DFT results

Compound; Case; Theory; Remark; Stable charge across the gap of amorphous InGaZnO4 [e]
hydrogen interstitial near the heterointerface of an amorphous HfO2 film on amorphous InGaZnO4; 5.4 Å into the amorphous InGaZnO4 from interface 2, bonded to 1 O at charge +1, bonded to 1 O at charge -1; TASK; "one site in one model; shallow levels aren't counted; its depth differs with its charge"; 1
hydrogen interstitial near the heterointerface of an amorphous Al2O3 film on amorphous InGaZnO4; 5.2 Å into the amorphous Al2O3 from interface 2, bonded to 1 O at charge +1, bonded to 1 Al at charge -1; r2SCAN; "one site in one model; shallow levels aren't counted"; 1
oxygen vacancy near the a-SiO2/a-InGaZnO4 interface (model 2); 0.5 Å into the amorphous InGaZnO4 from interface 2; HISS; "one site in one model; shallow levels aren't counted; the defect moves or rebonds away from this site; a lower structure may be missing"; 2